Computed values

Calculations on the cubic dizirconium carbide(1 1 1) surface (a half-occupied layer of C termination above 4 Zr) with DFT (r2SCAN) yield a surface energy per unit area of 2.26 J m⁻².
Calculations on VI2 (P-3m1) with hybrid DFT (HSE06) yield a theoretical monolayer bandgap E_g of 3.87 eV.
Calculations on the orthorhombic LaBiAl2O6(1 3 0) surface (Imm2, No. 44) (a half-occupied layer of LaO termination above O, from the bulk band edges) with hybrid DFT (HSE06) yield a CBM depth below vacuum of 1.67 eV.
With r²SCAN with HSE06 band edges, we obtain for a K(Ba) center in monoclinic BaIn2O4 (P21/m, No. 11) (remark: further charges may be stable) a no-phonon line energy for electron trapping by the defect in charge state 0 of 2.92 eV, a lattice reorganization energy λ (e⁻ capture, initial q = 0) of 0.93 eV, a mean energy of the phonons coupled to electron capture by a center of charge 0 of 41 meV, a Huang–Rhys factor S (lower bound, electron capture, q = 0) of 22.4, a classical electron capture barrier ΔE_b (initial charge 0) of 1.07 eV and a luminescence band maximum for radiative capture of an electron by the defect with charge 0 of 2.00 eV.
Calculations on a Si(O) center in cubic dysprosium oxide (in the growth that favours it most) with r²SCAN with HSE06 band edges yield an E_f(q = +4, E_F = E_VBM) of -9.81 eV, an E_f(q = +3, E_F = E_VBM) of -6.59 eV, an E_f(q = +1, E_F = E_VBM) of 0.70 eV, an E_f(q = 0, E_F = E_VBM) of 4.04 eV, an E_f(q = -1, E_F = E_VBM) of 8.81 eV and an E_f(q = -2, E_F = E_VBM) of 13.57 eV.
With r²SCAN with HSE06 band edges, we obtain for a V(Pt) center in monoclinic Ti2Pt2SnSi (Pm, No. 6) (site 1a at 0.5 0 0.75, in the growth that favours it most) (remark: further charges may be stable) a formation energy (E_F = E_g/2) of 1.77 eV.
With r²SCAN+U, we obtain for the (110) surface of α-MnMoO4 (C2/m) (ending in O over O and Mn2O4) a Δz of surface O (positive away from the slab center) of -0.12 Å.
Calculations on the triclinic Ge5Si11(0 1 0) surface (P1, No. 1) (Ge termination above Si and Ge, from the bulk band edges) with hybrid DFT (HSE06) yield a CBM depth below vacuum of 4.06 eV.
With DFT (r2SCAN), we obtain for a (1 0 0)-oriented surface of cubic magnesium cobalt sulfide (MgCo2S4) (Fd-3m, No. 227) (a half-occupied layer of Mg termination above 2 S, from the bulk band edges) an ionization potential (IP) of 6.34 eV.
Calculations on the cubic Ba2CoWO6(1 0 0) surface (Fm-3m, No. 225) (a half-occupied layer of Ba termination above O, from the bulk band edges) with r²SCAN+U yield a CBM depth below vacuum of 0.78 eV.
With r²SCAN+U, we obtain for the monoclinic Nb9WO25(1 0 0) surface (C2, No. 5) (O termination above Nb, O (out of NbO), a half-occupied layer of O, Nb (out of NbO), O, O and O) a surface energy per unit area of 0.93 J m⁻².
Calculations on a Ga(Si) center in monoclinic Ir3Si5 (P21/c, No. 14) (site 4e at 0.45 0.22 0.31) with hybrid DFT (HSE06) yield a trap level E_t − E_v (0/-1) of 0.01 eV and a trap depth E_c − E_t (0/-1) of 1.49 eV.